PBEsol on HSE06 geometries run on C [Fd-3m], Be on C's site next to N on C's site, charge +1, spin 1, about C3v symmetry, nucleus: C with 4 C at 1.49 to 1.55 Å, 1.49 Å from the atom with the most spin, mean of 3 alike finished: isotropic ¹³C hyperfine coupling constant = -3.04 MHz, anisotropic ¹³C HFC A_aniso (A∥ = A_iso + 2A_aniso) = 0.96 MHz, Voronoi spin population of the atom = 0.011 electrons
optB88-vdW//rev-vdW-DF2 run on reaction Ir(acac)(CO)2* → Ir(CO)2* + acac* on Ir(111) precovered with 5.6 CO per nm², 1.61 nm² cell, acac: acetylacetonate (remark: the same calculation in rev-vdW-DF2 missed its lab check on clean surfaces' barriers; DFT didn't follow the whole path) finished: reaction barrier measured from the adsorbed reactant = 1.04 eV, saddle-point energy with respect to the gaseous reactant = -1.12 eV
PBEsol run on amorphous SiO2 with 4.1 OH per nm², band of the bend of OH bonded to Si (the highest in wavenumber of 3 such; one mode per cell) at the reacting site before the step O-H* + O-Hf(OH)3* → (O)2Hf(OH)2* + H2O (earlier: HfCl4 binds at O-H and loses Cl as HCl, then H2O replaces the grafted group's Cl with OH, releasing HCl (three times)), 1.5 nm² cell (remark: not checked against measurements; one small patch, and a learned potential made the glass) finished: infrared band strength per cell for out-of-plane polarisation = 27 km/mol
harmonic transition-state theory on optB88-vdW//rev-vdW-DF2 run on the reaction SiCHCH2* → CH2CH* + Si* on Al/Cu-terminated η2-CuAl(001) (axes b < c < a) (remark: the same calculation in rev-vdW-DF2 missed its lab check on barriers) finished: log10(k_f/s⁻¹) at 200 °C = 7.8, log10(k_f/s⁻¹) at 300 °C = 8.7, log10(k_f/s⁻¹) at 400 °C = 9.4, lg(k_rev/s⁻¹) at 300 °C, site-normalised, unit coverages = 5.9